formula; space group; system; theory; remark; surface energy [J/m²]; experiment
LiMg₂Pt; Fm-3m; (110)-oriented surface, t_film = 9.0 Å; SevenNet-l3i5 (machine-learned potential); -; 0.6; -
wurtzite gallium phosphide; -; (10-10)-oriented surface, t_film = 10.1 Å; WC; doubtful: it includes the strain energy of another functional's geometry; 0.7; GaP (zinc-blende, F-43m): surface energy = 1.9 J/m² ((110) face)